DFT results

When an ordered monolayer of the carboxylic acid C13H26O2 (R-COOH → RCOO* + H*, R = dodecyl, H* on a surface anion) on bare monoclinic HfO2(001) substrate is calculated with optB88-vdW on rev-vdW-DF2 geometries (remark: this kind of calculation missed its lab check; at one density or more, includes a rearrangement of the surface), the energetically most favourable coverage on a per-molecule basis, of 2.53 and 3.79 is 2.53 molecules/nm². When an ordered monolayer of the phosphonic acid C4H11O3P (R-PO(OH)2 → RPO3* + H2, R = butyl) on clean Cu(100) is calculated with optB88-vdW on rev-vdW-DF2 geometries (remark: this kind of calculation missed its lab check), the surface density that minimises the energy per adsorbed molecule (3.94, 4.51 and 5.26 compared) is 3.94 molecules/nm². When an ordered monolayer of the thiol C18H38S (R-SH → RS* + H*, R = octadecyl, H* on a surface anion) on pristine anatase TiO2(101) is calculated with r2SCAN+rVV10 on rev-vdW-DF2 geometries (remark: this kind of calculation missed its lab check; at one density or more, not every molecule is bonded to the surface; at one density or more, protons moved, so the layer isn't quite the equation's product), the surface density that minimises the energy per adsorbed molecule (2.58, 3.45 and 5.17 compared) is 2.58 molecules/nm². When an ordered monolayer of the carboxylic acid C13H10O2 (R-COOH → RCOO* + ½ H2, R = biphenyl-4-yl) on clean Ru(0001) is calculated with optB88-vdW on rev-vdW-DF2 geometries (remark: this kind of calculation missed its lab check), the surface density that minimises the energy per adsorbed molecule (3.17, 3.97 and 4.54 compared) is 4.54 molecules/nm². We ran r2SCAN+rVV10 on rev-vdW-DF2 geometries on an ordered monolayer of the carboxylic acid C11H5F17O2 (R-COOH → RCOO* + ½ H2, R = 1H,1H,2H,2H-perfluorodecyl) on bare TiN(100) surface (remark: this kind of calculation missed its lab check) and found that its surface density that minimises the energy per adsorbed molecule (2.8, 3.2 and 3.74 compared) is 3.74 molecules/nm². We ran rev-vdW-DF2 on an ordered monolayer of the thiol C18H38S (R-SH → RS* + H*, R = octadecyl, H* on a surface anion) on bare monoclinic ZrO2(-111) substrate (remark: this kind of calculation missed its lab check; at one density or more, protons moved, so the layer isn't quite the equation's product) and found that its energetically most favourable coverage on a per-molecule basis, of 2.25 and 4.51 is 2.25 molecules/nm². We ran optB88-vdW on rev-vdW-DF2 geometries on an ordered monolayer of the thiol C8H18S (R-SH → RS* + ½ H2, R = octyl) on clean W(110) (remark: this kind of calculation missed its lab check) and found that its surface density that minimises the energy per adsorbed molecule (3.54, 4.04 and 4.72 compared) is 4.04 molecules/nm². When an ordered monolayer of the alcohol C8H18O (R-OH → RO* + H*, R = octyl, H* on a surface anion) on bare Cu2O(111) is calculated with r2SCAN+rVV10 on rev-vdW-DF2 geometries (remark: this kind of calculation missed its lab check; a non-stoichiometric surface may be more stable; at one density or more, not every molecule is bonded to the surface; at one density or more, protons moved, so the layer isn't quite the equation's product; at one density or more, includes a rearrangement of the surface), the energetically most favourable coverage on a per-molecule basis, of 3.23 and 4.84 is 3.23 molecules/nm².